Calculated properties

Within DFT (r2SCAN), the (010) facet of W4Mo4Cr (Fmmm) (thickness t = 4.7 Å) is found to have a mean distance to the nearest neighbour of 2.476 Å, a distance between the film's outermost nuclei of 2.945 Å and a shortest distance between two atoms of 2.345 Å.